Calculated properties

KRb2MoSe4 [I-42m] | r²SCAN | highest spin moment of any atom 0.848 Bohr magnetons